Calculated properties

Q: What does r2SCAN with HSE06 band edges give for As on Hf's site in HfSiO4 (space group I41/amd) (in the growth that favours it most, with chemical potentials relative to the elements of -1.11 eV for As and -8.91 eV for Hf) (remark: not checked against measurements)?
A: The formation energy with Fermi level at valence band top (charge +1) is 1.77 eV, the formation energy with Fermi level at valence band top (charge -1) is 5.51 eV, the formation energy with Fermi level at valence band top (charge -2) is 11.60 eV, the formation energy with Fermi level at valence band top (charge -3) is 18.00 eV and the formation energy with Fermi level in mid gap is 1.89 eV.

Task: estimate the ωB97X-D3(BJ) result for gaseous RuOF (name: fluorooxoruthenium) (remark: a ground state's spin is unsure).
Answer: Hirshfeld charge on the Ru atom 0.53 e, Hirshfeld charge on the O atom -0.24 e, Hirshfeld charge on the F atom -0.29 e, Hirshfeld spin population on the Ru atom 0.86, Hirshfeld spin population on the O atom 0.13 and Hirshfeld spin population on the F atom 0.01